Within B2GP-PLYP-D3(BJ)//ωB97X-D3(BJ), the gas-phase ion-pair formation e⁻ + W(CO)4(CNMe) → W(CO)4⁺ + CNMe⁻ (as loosely held pieces) + e⁻ (CNMe: methyl isocyanide) (remark: not checked against measurements) is found to have a 0 K thermochemical threshold energy of 10.76 eV.
Within r2SCAN-D4//ωB97X-D3(BJ), the gas-phase ion-pair formation e⁻ + TaCl2(OEt) → TaCl2⁻ + OEt⁺ (rearranged) + e⁻ (remark: not checked against measurements; a ground state's spin is unsure) is found to have a 0 K thermochemical threshold energy of 10.17 eV.
Within r2SCAN-D4//ωB97X-D3(BJ), gas-phase negative ion formation via e⁻ + ScCl2(SH) → ScCl(SH)⁻ + Cl (remark: not checked against measurements) is found to have a 0 K thermochemical threshold energy of 3.95 eV.
Within ωB97M-V//ωB97X-D3(BJ), the gas-phase ion-pair formation e⁻ + IrCp(CO)2 → IrCp(CO)⁻ + CO⁺ + e⁻ (remark: not checked against measurements) is found to have a 0 K thermochemical threshold energy of 15.50 eV.